Computed values

monoclinic hafnium(IV) oxide (#14), (Nb_Hf–F_O) defect complex by r²SCAN (remark: some electrons of F_O–Nb_Hf(-3) may be the host's own) → trap level Et − Ev (0/3-) 4.72 eV
defect chalcopyrite zinc gallium sulfide, point defect S_Zn by r²SCAN with HSE06 band edges (remark: further charges may be stable) → trap level Et − Ev (1-/2-) 2.19 eV, trap depth Ec − Et (1-/2-) 1.36 eV